Computed values

Crystal  Functional  Extra volume due to the impurity atom [Å³]  Post-dopant-removal residual energy [eV]  Unsigned residual change in volume following dopant removal [Å³]
P for Si in the film (site 3, with 3 Y and 3 Si as neighbours) at a contact of amorphous Y0.33Si0.67 on Si, sample 4  r2SCAN  2.53  0.00068  0.29
P for Si in plane 2 (site 1, with 4 Si as neighbours) at a contact of amorphous Ti0.50(Si,Ge)0.50 on Si0.5Ge0.5, sample 3  r2SCAN  6.30  -0.00084  1.5
As substituting for Si in atomic layer 1 of the interface between amorphous Ti0.50Si0.50 and Si (site 3, coordinated by 4 Ti and 2 Si, sample 7)  r2SCAN  3.12  0.00043  0.045
Ga substituting for Si in atomic layer 2 of the interface between amorphous Ti0.50Si0.50 and Si (site 4, coordinated by 2 Ti and 4 Si, sample 9)  r2SCAN  -0.481  0.0011  0.038
a-Ti0.50Si0.50/Si contact sample #7 with Si-site S in the film (site #11, neighbors 7 × Ti, 2 × Si)  r2SCAN  2.91  0.00011  0.084
a-Ti0.50Si0.50/Si contact sample #1 with Si-site P in the film (site #8, neighbors 7 × Ti, 1 × Si)  r2SCAN  -1.21  0.00030  0.14
Sn substituting for Ge in plane 3 (site 1, 4 Ge neighbors) at the a-Ti0.50Ge0.50/Ge interface, sample 2  r2SCAN  6.31  0.00041  0.20
As-for-Ge substitution at plane 4, site 3 (1 Ge + 3 Si coordination) in a-Ti0.50(Si,Ge)0.50-on-Si0.5Ge0.5 contact sample 6  r2SCAN  0.867  0.0015  0.16
As substituting for Si in plane 3 (site 1, 4 Si neighbors) at the a-Mo0.33Si0.67/Si interface, sample 1  r2SCAN  2.91  0.0011  0.13
sample 12 of an amorphous Ti0.50Si0.50 contact to Si with C inserted in a void within the film (site 1, without neighbours)  r2SCAN  9.40  0.00038  0.12